Compound  Space group  System  Theory  Result
VWZn  P3m1  +2% biaxial strain in the (11-20) plane, other dimensions held  r²SCAN  ⟨d_NN⟩ 2.619 Å; shortest bond length from Zn to its first coordination sphere 2.619 Å; longest center-to-vertex distance in the Zn coordination polyhedron 3.145 Å
Pd3S  No. 63  (010) in-plane biaxial strain of +2%, no out-of-plane cell relaxation  r²SCAN  ⟨d_NN⟩ 2.335 Å; shortest bond length from Pd to its first coordination sphere 2.310 Å; longest center-to-vertex distance in the Pd coordination polyhedron 2.436 Å
SrAg2SnSe4  No. 121  fixed CaAg2SnSe4 cell  r²SCAN  ⟨d_NN⟩ 2.608 Å; average of the 4 shortest interatomic distances from the Sr site 2.985 Å
PbMgSe2  No. 59  sheared by +3% between the [010] and [100] axes  r2SCAN+rVV10  ⟨d_NN⟩ 2.679 Å; shortest bond length from Mg to its first coordination sphere 2.566 Å; longest center-to-vertex distance in the Mg coordination polyhedron 2.591 Å
ZrMo2  No. 227  fixed ZrCo2 cell  r²SCAN  ⟨d_NN⟩ 2.557 Å; average of the 6 shortest interatomic distances from the Mo site 2.418 Å
Sc2RuAu  No. 225  fixed Sc2RuPd cell  r²SCAN  ⟨d_NN⟩ 2.804 Å; average of the 8 shortest interatomic distances from the Au site 2.804 Å
In2S3  Cc  -4.5% uniaxial strain along [010], other dimensions held  HSE  ⟨d_NN⟩ 2.442 Å; shortest bond length from S to its first coordination sphere 2.428 Å; longest center-to-vertex distance in the S coordination polyhedron 2.743 Å
Zr8Rh2FeNi  P4212  -2.25% biaxial strain in the (001) plane, other dimensions held  r²SCAN  ⟨d_NN⟩ 2.707 Å; shortest bond length from Rh to its first coordination sphere 2.699 Å; longest center-to-vertex distance in the Rh coordination polyhedron 2.880 Å
Rh3Ni3Ag2Al8  P4/mmm  on the lattice of Rh3Ni3Cu2Al8  r²SCAN  ⟨d_NN⟩ 2.529 Å; average of the 8 shortest interatomic distances from the Ag site 2.561 Å
Mn2Cd5Ga  Pbam  on the lattice of Mn2Zn5Ga  r²SCAN  ⟨d_NN⟩ 2.621 Å; average of the 12 shortest interatomic distances from the Cd site 2.700 Å
HfSnPt2Se8  No. 10  (001) in-plane biaxial strain of +1.5%, no out-of-plane cell relaxation  r2SCAN+rVV10  ⟨d_NN⟩ 2.571 Å; shortest bond length from Sn to its first coordination sphere 2.672 Å; longest center-to-vertex distance in the Sn coordination polyhedron 2.717 Å
Cr2TiNbN4  No. 10  uud spin arrangement  GGA-PBEsol  ⟨d_NN⟩ 2.066 Å
Zr2SSe3  -  freestanding sheet  r²SCAN  ⟨d_NN⟩ 2.630 Å; vertical distance between the top and bottom atoms 3.164 Å; lattice parameter along the a axis 3.781 Å; length of lattice vector b 6.545 Å; average of the 6 shortest interatomic distances from the Zr site 2.666 Å
LuCuBi2  No. 129  fixed LuCuSb2 cell  r²SCAN  ⟨d_NN⟩ 2.869 Å; average distance from the Bi site to its first coordination shell 2.990 Å
FeIr3  No. 194  fixed MoIr3 cell  r²SCAN  ⟨d_NN⟩ 2.702 Å; average of the 12 shortest interatomic distances from the Fe site 2.729 Å
B1 CdSe  -  sheared by +3.6% between the [110] and [001] axes  r²SCAN  ⟨d_NN⟩ 2.846 Å; shortest bond length from Cd to its first coordination sphere 2.846 Å; longest center-to-vertex distance in the Cd coordination polyhedron 2.846 Å
Rh4GaGe3  No. 146  fixed Fe4GaGe3 cell  GGA-PBEsol  ⟨d_NN⟩ 2.423 Å; average of the 13 shortest interatomic distances from the Rh site 2.640 Å
MgCd3SeTe3  P3m1  -3.6% biaxial strain in the (0001) plane, other dimensions held  HSE  ⟨d_NN⟩ 2.694 Å; shortest bond length from Mg to its first coordination sphere 2.712 Å; longest center-to-vertex distance in the Mg coordination polyhedron 2.736 Å
ZrSnS2Se2  Cm  +3% biaxial strain in the (010) plane, other dimensions held  r²SCAN  ⟨d_NN⟩ 2.610 Å; shortest bond length from Sn to its first coordination sphere 2.612 Å; longest center-to-vertex distance in the Sn coordination polyhedron 2.774 Å
Ga2Te5  No. 36  under uniaxial strain of +1.6% in the [100] direction, other dimensions fixed  HSE06+D3  ⟨d_NN⟩ 2.664 Å; shortest bond length from Ga to its first coordination sphere 2.568 Å; longest center-to-vertex distance in the Ga coordination polyhedron 2.689 Å
brownmillerite Ba2In2O5  -  under uniaxial strain of +2% in the [010] direction, other dimensions fixed  r²SCAN  ⟨d_NN⟩ 2.232 Å; shortest bond length from Ba to its first coordination sphere 2.663 Å; longest center-to-vertex distance in the Ba coordination polyhedron 2.894 Å
AgAlSiTe4  No. 82  under uniaxial strain of +2.4% in the [001] direction, other dimensions fixed  HSE  ⟨d_NN⟩ 2.594 Å; shortest bond length from Ag to its first coordination sphere 2.824 Å; longest center-to-vertex distance in the Ag coordination polyhedron 2.824 Å
MgHf2B6  P6/mmm  on the lattice of MgTi2B6  r²SCAN  ⟨d_NN⟩ 1.970 Å; average of the 12 shortest interatomic distances from the Hf site 2.407 Å
MnRhAsO  Pmmn  spins 90° spiral  GGA-PBEsol  ⟨d_NN⟩ 2.205 Å